Cs2AuH5 (I4mm) was studied in WC, where its computed E_gap equals 1.55 eV.
The (010) surface of Cu6Zn5Al (Cmmm) (6.3 Å film) was studied in HSE12s, where its computed E_gap equals 0.00 eV.
Hf3TiIn (Cmcm) was studied in HSE06 hybrid DFT, where its computed E_gap equals 0.00 eV.
Within HSE06 hybrid DFT, the Ru5Rh(10-10) surface (R32) (slab thickness = 8.1 Å) is found to have a computed E_gap of 0.00 eV.